Simulation summary

We ran HSE06-D3(BJ)//r²SCAN+rVV10 on the reaction O-Ni(C5H5)* + NH3 → O-Ni(NH2)* + CpH (co-reactant's ligand exchange; following O-H* + NiCp2 → O-Ni(C5H5)* + CpH; the grafted Ni is bonded to one O of the surface) on α-cristobalite SiO2(101) with 4.9 single silanols per nm² (1.63 nm² cell) (remark: not checked against measurements) and found that its binding energy before reaction (negative if bound) is -1.02 eV, its ΔE_rxn from the separated reactants to the separated products is 1.29 eV, its ΔE_rxn from the separated reactants to the separated products, at the most favourable site found is 1.10 eV, its E(adsorbed products) − E(separated reactants), before desorption is 0.66 eV and its ΔE_des of the gaseous product is 0.63 eV. We ran HSE06-D3(BJ)//r²SCAN+rVV10 on the etch step (*Ge)(*GeH)2Ge(CH3) + HCl(g) → (*Ge)(*GeH)GeCl(CH3) + *GeH2 (HCl breaking the Ge-Ge chain bond) on Ge(110), with one H on each top Ge atom (1.36 nm² cell) (remark: not checked against measurements) and found that its binding energy of the reactant to the surface (negative if bound) is -0.17 eV, its energy of reaction (infinitely separated reactants to product) is 1.41 eV and its reaction energy ΔE at the best site identified (product minus isolated reactants) is 0.98 eV. We ran r²SCAN+rVV10 on the etch step (*Si)3Si• + C2F6(g) → (*Si)3SiF + CF3(CF2)(g) (the dangling bond taking F from C2F6) on Si(111), with one H on each top Si atom (1.15 nm² cell) (remark: not checked against measurements) and found that its binding energy of the reactant to the surface (negative if bound) is -0.17 eV, its ΔE (separated reactants → separated products) is -0.48 eV, its reaction energy ΔE_r (free reactants to adsorbed products, desorption excluded) is -0.72 eV and its E_des of the gaseous product is 0.24 eV. When the etch step (*N)2(*NH)SiF + HCl(g) → (*N)2SiClF···*NH2 (HCl adding across the Si-N back bond (to *NH)) on amorphous Si₃N₄ substrate covered with NH₂ at 4.3 per nm² and NH at 4.3 per nm² (at the Si initially bonded to F (1.61 Å) and three N (1.70, 1.78 and 1.82 Å), 1.16 nm² cell) is calculated with r²SCAN+rVV10 (remark: not checked against measurements; a proton is already shared or passed in the adsorbed state; one patch of a glass that a learned potential made; one site of one small amorphous model; the surface is metastable, as it has a lower form), the binding energy of the reactant to the surface (negative if bound) is -1.14 eV. We ran r²SCAN+rVV10 on the reaction AsH2C(CH3)3(g) + CH3* → AsHC(CH3)3* + CH4(g) (exchange with a surface group; the molecule's H atom bonds to the surface group's C atom, and the rest of the molecule stays on the surface) at a surface Ga atom on (110) surface of GaP, otherwise clean (a neighbouring P is H-terminated, 1.25 nm² supercell) (remark: not checked against measurements) and found that its initial-state adsorption energy ΔE_ads (negative if energetically favourable) is -1.06 eV, its ΔE_rxn (separated reactants → separated products) is -0.67 eV, its energy of reaction with all products still adsorbed, relative to the isolated reactants is -0.93 eV and its energy required to desorb the gaseous product is 0.26 eV. When the etch step *Ti + *OH + HCl(g) → *Ti-Cl + H2O(g) (HCl turning OH into H2O) on hydroxylated anatase TiO₂(001) with 4.7 terminal OH/nm² (1.28 nm² slab cell) is calculated with HSE06-D3(BJ)//r²SCAN+rVV10 (remark: not checked against measurements), the initial-state adsorption energy E_ads (negative values indicate binding) is -0.54 eV, the ΔE_rxn (separated reactants → separated products) is 1.35 eV and the energy of the adsorbed products relative to the separated reactants, before desorption is -0.39 eV. We ran RPBE//r²SCAN+rVV10 on the reaction O-H* + Ta(NtBu)(NMe2)3 → O-Ta(NtBu)(NMe2)2* + HNMe2 (first ligand exchange) on hydroxylated α-Al2O3(0001), with 15.3 bridging OH per nm² (1.37 nm² cell) (remark: not checked against measurements) and found that its initial-state adsorption energy ΔE_ads (negative if energetically favourable) is 1.20 eV, its energy of the separated products relative to the separated reactants for the best site identified is 0.12 eV and its energy of reaction with all products still adsorbed, relative to the isolated reactants is 1.90 eV. We ran RPBE//r²SCAN+rVV10 on the etch step (*Ge)(*Si)GeF2 + HF(g) → (*Si)GeF3 + *GeH (HF breaking the Ge-Ge back bond; once the site has reacted with 1 HF) on H-covered Si₀.₅Ge₀.₅(100) surface (2×1, 1 H on each dimer atom) (at the Ge initially bonded to F at 1.75 and 1.77 Å, Si at 2.39 Å and Ge at 2.43 Å, breaking its 2.43 Å bond, 1.22 nm² cell) (remark: not checked against measurements; one random arrangement of the alloy) and found that its binding energy of the reactant to the surface (negative if bound) is -0.14 eV and its energy of reaction (infinitely separated reactants to product) is 0.40 eV. When the reaction SiH2Cl2(g) + H* → SiH2Cl* + HCl(g) (exchange with a surface group; the molecule's Cl atom bonds to the surface group's H atom, and the rest of the molecule stays on the surface) at a surface Ga atom on H-covered GaN(0001) (H on three top atoms in four, 1.05 nm² cell) is calculated with HSE06-D3(BJ)//r²SCAN+rVV10 (remark: not checked against measurements), the binding energy before reaction (negative if bound) is -0.84 eV, the ΔE_rxn from the separated reactants to the separated products is 0.50 eV, the E(adsorbed products) − E(separated reactants), before desorption is -0.40 eV and the ΔE_des of the gaseous product is 0.90 eV. We ran rev-vdW-DF2//r²SCAN+rVV10 on the reaction O-H* + ZnEt2 → O-ZnEt* + C2H6 (first ligand exchange) on hydroxylated rutile SnO₂(110) with terminal OH at 4.7 nm⁻² and bridging OH at 4.7 nm⁻² (in-plane supercell area 1.29 nm²) (remark: not checked against measurements; charge probably enters the slab's conduction band, so it's sensitive to the k-mesh and method; sensitive to the slab's thickness; the path was followed in a higher electronic state; the surface has already gained unpaired spins) and found that its binding energy before reaction (negative if bound) is -1.03 eV. When the reaction Ni(CO)4 → Ni(CO)3* + CO (neutral ligand's displacement) on hydroxylated monoclinic HfO2(-111), with 2.3 terminal OH and 2.3 bridging OH per nm² (1.31 nm² cell) is calculated with r²SCAN+rVV10 (remark: not checked against measurements), the binding energy before reaction (negative if bound) is -0.82 eV, the ΔE_rxn from the separated reactants to the separated products is 0.27 eV, the ΔE_rxn from the separated reactants to the separated products, at the most favourable site found is 0.18 eV, the E(adsorbed products) − E(separated reactants), before desorption is -0.34 eV and the ΔE_des of the gaseous product is 0.61 eV. When the ligand transfer F* + B(CH3)3 → CH3* + BF(CH3)2, which hands CH3 to a top Al atom (originally bonded to 5 F) on amorphous AlF₃ (a-AlF₃) (1.39 nm² slab cell) is calculated with ωB97M-V//r²SCAN+rVV10 (remark: not checked against measurements; one site of one small amorphous model), the initial-state adsorption energy E_ads (negative values indicate binding) is -0.62 eV, the ΔE_rxn (separated reactants → separated products) is 0.25 eV, the energy of the adsorbed products relative to the separated reactants, before desorption is -0.13 eV and the energy change on desorption of the gaseous product is 0.38 eV. We ran rev-vdW-DF2//r²SCAN+rVV10 on the reaction W(NtBu)2(NMe2)2 → W(NtBu)2(NMe2)* + NMe2* (dissociative adsorption) on clean TiN(100) (in-plane supercell area 1.16 nm²) (remark: not checked against measurements) and found that its binding energy before reaction (negative if bound) is -2.71 eV, its E_rxn (product vs. separated reactants) is -1.95 eV and its ΔE_rxn from the separated reactants to the product, at the most favourable site found is -2.87 eV. When the reaction CoCp(CO)2 → Co(C5H5)(CO)* + CO* (dissociative adsorption) on clean Al(111) (in-plane supercell area 1.10 nm²) is calculated with rev-vdW-DF2//r²SCAN+rVV10 (remark: not checked against measurements), the binding energy before reaction (negative if bound) is -1.41 eV, the E_rxn (product vs. separated reactants) is -0.65 eV and the ΔE_rxn from the separated reactants to the product, at the most favourable site found is -0.74 eV.